## MoNi2Ga (space group P4/mmm)
MS2 results
E_form: -0.2 eV per atom

## Cu3Ag3Sn2In2 (space group Pm)
PET-OMat-S (machine-learned potential) results
E_form: 0.0 eV per atom